Computed values

Calculations on ordered AlSb0.5P0.5 [I-42d, No. 122] with mBEEF (remark: doubtful: it includes the strain energy of another functional's geometry) yield an E_mix (ref. AlP and AlSb, both P42/mnm) of 81.88 meV per atom.